- TiTaC₂ (titanium tantalum carbide) in P4/mmm, no. 123: DFT (PBE) K0 291 GPa
- Ni₃Zn₅O₈ (nickel zinc oxide) in P3m1, no. 156: DFT (r2SCAN) largest atomic spin magnetic moment 1.670 μB
- Ga₅ScN₆ (gallium scandium nitride) in R3, no. 146: MACE-MPA-0+D3(BJ) (machine-learned potential) G_VRH 84.57 GPa, Young's modulus (Voigt–Reuss–Hill average) 216.1 GPa, single-crystal elastic constant C11 290.6 GPa, single-crystal elastic constant C12 121.4 GPa, single-crystal elastic constant C13 84.78 GPa, single-crystal elastic constant C33 297.6 GPa
- Hg2Zn2S3Se in Pm: hybrid DFT (HSE06) theoretical minimum direct energy gap 0.983 eV
- NiO₈Cl₂, nanosheet, biaxial in-plane strain ε = +1%: DFT (PBEsol) net spin moment 0.18 Bohr magnetons per atom
- TiGe2S2O4 in P1: DFT (PBEsol) volume per atom 17.6 Å3/atom
- t-HfO₂, (001) in-plane biaxial strain of +1%: DFT (PBE) frequency of the lowest Γ-point optical mode (negative values denote imaginary frequencies) -44.39 1/cm
- Ba₂SrTi₃O₉ (barium strontium titanium oxide) in Cmmm, no. 65, (001) in-plane biaxial strain of -2%: DFT (r2SCAN) longest Ba bond length in the first coordination shell 2.822 Å, out-of-plane strain normal to (001) 1.462 %
- Ta₂Si₄C₃Ge₃ in P3m1, no. 156: LAK theoretical band gap 0.00 eV
- Ni2V2N in P4/mmm: DFT (r2SCAN) D(E) averaged from about 0.2 eV below to about 0.2 eV above EF 1.048 states/eV per atom
- RuNiGe₄ (ruthenium nickel germanide) in R3̄m, no. 166: MACE-MPA-0 (machine-learned potential) frequency of the lowest Γ-point optical mode (negative values denote imaginary frequencies) 54.54 1/cm
- La2NiSiS6 in P4/mmm, at 10 GPa: DFT (PBEsol) D(E) averaged from about 0.2 eV below to about 0.2 eV above EF 0.291 states/eV per atom
- In4GaP3As2 in R3m: PET-MAD-S 1.6 (machine-learned potential) volume per atom 25.7 Å3/atom
- intermetallic TaAl₂ in P6₂22, no. 180: RPBE D(E) averaged from about 0.2 eV below to about 0.2 eV above EF 0.691 states/eV per atom
- Cs₂CuAsBr₆ in Fm3̄m, no. 225: DFT (PBE) formation energy -1.05 eV/atom
- Fe₃NiB₂ (iron nickel boride) in Fmm2, no. 42, under +2.4% shear between [100] and [010]: DFT (PBEsol) mean nearest-neighbour (NN) spacing 2.110 Å, d_min(B–first shell) 2.082 Å, longest B bond length in the first coordination shell 2.150 Å
- intermetallic AgCuCoSn in F4̄3m, no. 216, at 5 GPa: DFT (PBEsol) cell length a 6.099 Å, crystallographic density Dx 10.22 g/cm3, mean nearest-neighbour (NN) spacing 2.641 Å, d_min(Ag–first shell) 2.641 Å, longest Ag bond length in the first coordination shell 2.641 Å, volume change -3.419 %
- YBiAl2O6 in P-3m1: mBJ effective mass of electrons 0.58 m_0
- Mg₃SbBi in P3m1, no. 156, (0001) in-plane biaxial strain of +1.6%: DFT (PBE) volume per atom 28.7 Å3/atom
- InAlP₂ (indium aluminum phosphide) in R3m, no. 160, +2% biaxial (0001) strain at constant perpendicular cell length: HSE03 theoretical band gap 1.67 eV; vs measured: Al0.5In0.5P (alloy, F-43m): smallest direct gap = 2.61 eV (film, 6e+17 carriers per cm³, p-type cladding layer in laser structure, photoreflectance)
- HfTi₄N₅ (hafnium titanium nitride) in I4/m, no. 87: PET-OMat-S (machine-learned potential) volume per atom 10.1 Å3/atom
- intermetallic MoMnPb₂Sn₂ in C222, no. 21: DFT (PBE) largest atomic spin magnetic moment 3.230 μB
- LiNbO3-type LiTaO₃, ε_[112̄0] = +1.5%, uniaxial: DFT (r2SCAN) strain energy 1.551 meV atom⁻¹, uniaxial stress (tension positive) 3.135 GPa
- InAlO₃ (indium aluminum oxide) in I4/mcm, no. 140: HSE06@PBE theoretical band gap 1.95 eV
- h-BN in P63/mmc, +2% uniaxial strain along [11-20], other dimensions held: rev-vdW-DF2 strain energy 9.400 meV atom⁻¹, uniaxial stress (tension positive) 16.61 GPa
- MoSSe in Cm, no. 8, (100) in-plane biaxial strain of +1.5%: vdW-DF2 hole effective mass mh* harmonically averaged over directions 0.777 m_0
- Sb₂S₃, nanosheet, biaxial in-plane strain ε = +2.4%: revPBE+D3(BJ) effective mass of electrons 0.22 m_0
- InGeSbTe4 in I-4m2: DFT (PBEsol) volume per atom 30.1 Å3/atom
- ScTaO₄ (scandium tantalum oxide) in P4̄m2, no. 115: DFT (PBEsol) theoretical minimum direct energy gap 3.005 eV
- Be₃InPSb₂ in P6̄m2, no. 187: MACE-MPA-0 (machine-learned potential) frequency of the lowest Γ-point optical mode (negative values denote imaginary frequencies) -259.0 1/cm
- Nb₂S₅ (niobium sulfide) in I4/mmm, no. 139: WC volume per atom 34.0 Å3/atom
- Cs₅Cl₃Br₂ in Cmmm, no. 65, ε_[010] = +2%, uniaxial: DFT (PBEsol) theoretical minimum direct energy gap 4.622 eV